DFT results

[r²SCAN ΔSCF on r²SCAN+rVV10 geometries] bare amorphous InGaZnO4 substrate, surface Ga atom (bonded to 4 O, and to N of the adsorbate; 1.8 Å below the adsorbate-free surface's top heavy atom) beside intact adsorbed Ti(NMe2)4, surface coverage 0.86 nm⁻² (remark: its lab check passed, but had no case like this; one small patch, and a learned potential made the glass; its calibration, in a metal, may not carry over; at best metastable, as a reacted form is lower): core-level Ga 2p3/2 binding energy (from the vacuum level of the adsorbate-free surface, calibrated to one measured line) = 1122.76 eV
[HSE06 ΔSCF on r²SCAN+rVV10 geometries] (0001) surface of GaN with three fluorine atoms for every four outermost gallium atoms (remark: its lab check passed, but had no case like this; the slab has an unscreened polarization field; its calibration, in a metal, may not carry over): core-level Ga 2p3/2 binding energy (interior line, about 6 Å deep, from the vacuum level, calibrated to one measured line) = 1124.23 eV